First-principles data

| Crystal | Symmetry | Case | Functional | Enthalpy of solution of V [eV] | Solution energy of V at the solubility limit [eV] | Lattice volume change per dissolved vanadium atom [Å3] |
|---|---|---|---|---|---|---|
| Zr2TiC3 | P-3m1 | dilute V solute | DFT (r2SCAN) | -0.85 | 0.36 | -3.1 |